DFT results

r2SCAN meta-GGA run on GaAs (space group F-43m) doped with 6.9×10²⁰ cm⁻³ Mn occupying 3.12% of the Ga sublattice, periodic doping, neutral charge state, lattice vectors held at pristine r2SCAN values, -43m symmetry at the dopant finished: mean linear lattice strain if the cell were freed = 0.048 %, linear lattice strain per dopant density = 0.70 Å³
DFT (PBEsol) run on single F adatom on bare rutile TiO2(110) (remark: the same calculation in r2SCAN+rVV10 missed its lab check on barriers; depends on the slab's thickness) finished: hopping diffusion barrier in the easiest direction = 1.275 eV, hopping diffusion barrier in the second easiest direction = 2.858 eV
r2SCAN+rVV10 run on shorted capacitor of tetragonal (P4mm) BaTiO3 (001) between Ru(0001) electrodes, 11 cation planes thick, ending in TiO2, hcp Ru strained to fit the film, abrupt single-domain model, planes counted from the interface that the polarization points away from (remark: not checked against measurements) finished: density of states at the Fermi level in cation plane 1 = 0.26 per eV per cation, density of states at the Fermi level in cation plane 2 = 0.0052 per eV per cation, density of states at the Fermi level in cation plane 3 = 0.055 per eV per cation, density of states at the Fermi level in cation plane 4 = 0.0015 per eV per cation, density of states at the Fermi level in cation plane 5 = 0.19 per eV per cation, density of states at the Fermi level in cation plane 6 = 0.0032 per eV per cation
r2SCAN+rVV10 run on enol-form 1,1,1,5,5,5-hexafluoroacetylacetone on bare Al(111), adsorbed as the whole molecule, 0.91 per square nanometre (remark: some Bader basins are ill defined) finished: net Bader charge on the adsorbate = -1.82 e
r2SCAN with HSE06 band edges run on zinc-blende aluminum arsenide (F4̄3m), point defect Mnᵢ, growth conditions chosen to minimise the dopant's formation energy, Mn chemical potential -0.33 eV referenced to the element (remark: a lower state may be missing; the defect may not keep this charge in a larger cell; not checked against measurements) finished: formation energy with Fermi level at valence band top (charge -1) = 5.49 eV
r2SCAN+rVV10//rev-vdW-DF2 run on the reaction AlI* + H* → Al* + HI* on Al/Cu-terminated θ-CuAl2(101) (remark: the same calculation in rev-vdW-DF2 missed its lab check; only an estimate, as no saddle converged) finished: activation barrier from the separately adsorbed reactants = 2.04 eV
harmonic transition-state theory on r2SCAN+rVV10//rev-vdW-DF2 run on Ru(acac)3* → Ru(CH₃C(O)CHC(CH₂)O)(acac)2* + H* on Si-modified Ru(0001) (Si coverage 15.7 nm⁻²), 1.59 nm² cell, acac: acetylacetonate (remark: the same calculation in rev-vdW-DF2 missed its lab check on clean surfaces' barriers; the search may have missed a lower arrangement of the layer) finished: log10 of the forward rate constant in s⁻¹ (200 °C) = 6.6, log10 of the forward rate constant in s⁻¹ (300 °C) = 7.6, log10 of the forward rate constant in s⁻¹ (400 °C) = 8.3, log10 of the backward rate constant in s⁻¹ (300 °C, per site at unit coverages) = -18.0, log10 of the reaction probability per collision from the gas (300 °C) = -1.4
rev-vdW-DF2//r2SCAN+rVV10 run on (101)-oriented alpha-cristobalite SiO₂ with a silanol number of 4.9 OH/nm2 (all single silanols), reaction O-H* + BCl3 + NMe3 → O-BCl2* + NMe3·HCl (first ligand exchange), slab area 1.63 nm² per cell (remark: not checked against measurements) finished: co-adsorption energy of both molecules before reaction (negative if bound) = -2.00 eV, reaction energy (from the separated reactants to the separated products, at the best site found) = -1.35 eV
DFT-LDA run on La-doped polar orthorhombic HfO₂ (Pca2₁) with La on 6.25% of cation sites and charge-compensating vacancies on 1.56% of O sites, (111) thin film, -3% epitaxial strain, one Hf₃₀La₂O₆₃ SQS supercell, lowest unconstrained path found for ferroelectric switching of 32 f.u. (remark: not checked against measurements) finished: switching barrier = 21.0 meV per formula unit
PBEsol on r2SCAN geometries run on molybdenum monocarbide (MoC) (P6̄m2), Sn diffusion by exchange with a vacancy, C-substitutional, in a pair with V_C, rich limits at Δμi = 0 or zero vacancy formation energy, whichever is reached first, without other compounds (remark: the same calculation in r2SCAN missed its lab check; an upper bound; diffusion in real samples may be far faster) finished: activation energy of diffusion with equilibrium vacancies (Mo-rich) = 4.10 eV, activation energy of diffusion with equilibrium vacancies (C-rich) = 4.55 eV
LAK on r2SCAN geometries run on amorphous InGaZnO4 (cooled at 270 K/ps), O atom (bonded to 1 In, 1 Ga and 2 Zn; 2.81 Å from the defect) at an O vacancy with one H 2.3 Å away (charge -1; as H on metal; the missing O was bonded to 2 In and 2 Zn; the metals nearest to the vacant site are Zn at 1.6 Å, In at 1.8 Å, Zn at 1.9 Å, In at 2.3 Å and Ga at 3.4 Å) (remark: such values missed their lab check; a learned potential made the glass; it may ionize in a larger cell; metals trap two of the electrons, and in HSE06 such forms are almost never as stable as charge +1) finished: quadrupole coupling C_Q of ¹⁷O = 3.55 MHz
RPBE//rev-vdW-DF2 run on surface reaction SiH₂Cl₂* → SiHCl₂* + H* over NiSi(111) (Ni/Si termination) at an iPr-dad coverage of 0.6 per nm², 1.54 nm² cell, iPr-dad: 1,4-diisopropyl-1,4-diazabutadiene (remark: the reactant is unbound in this method, so this means little) finished: activation barrier from the adsorbed reactant = 0.49 eV